Simulation summary

formula	system	theory	C_Q(¹¹B) [MHz]	net spin within the atom's Voronoi cell [electrons]
zinc-blende boron nitride	point defect V(N), charge 0, spin 1/2, about D2d symmetry, nucleus: B with 4 N at 1.56 Å, 2.48 Å from the atom with the most spin, mean of 4 alike	r²SCAN on HSE06 geometries	0.01	0.006